DFT results

When Fe substituting for Mo (next to 4 S and 2 Se) in Mo2S3Se in P-1 (1 in 8) is calculated with MS2, the M_tot per cell is 2 μB and the largest atomic spin magnetic moment is 1.725 μB.
When Bi_Ca in CaZn2Sb2 in No. 164 (1-in-6 replacement) is calculated with PET-OMAD-S (machine-learned potential), the substitutional energy is 2.76 eV.
We ran PBE on a (100) film of TaTiSi2 (about 10 Å thick (on the ordered crystal's own axes), with Nb for the outermost Ti) and found that its workfunction is 4.17 eV.
We ran PET-MAD-S 1.6 (machine-learned potential) on IrCuAl2 in No. 123 and found that its G_Hill is 83.38 GPa, its Young's modulus (Voigt–Reuss–Hill average) is 212.0 GPa, its c11 is 258.9 GPa, its c12 is 105.5 GPa, its c13 is 125.3 GPa and its c33 is 177.5 GPa.